DFT (r2SCAN) run on ZnAu₂Y in R-3m finished: Drude plasma frequency = 6.73 eV, root mean square (RMS) electron velocity on the Fermi surface = 8.46 ×10⁵ m/s, electrical resistivity times electron MFP = 9.87 ×10⁻¹⁶ Ω m², ω_p,min = 5.46 eV, maximum Drude plasma frequency = 7.28 eV, figure of merit ρλ along the optimal transport axis = 8.75 ×10⁻¹⁶ Ω m²